We ran MS1 on Y$_{5}$SiSe$_{4}$ (100) (I4/m) (13.6 Å film) and found that its work function is 2.5 eV.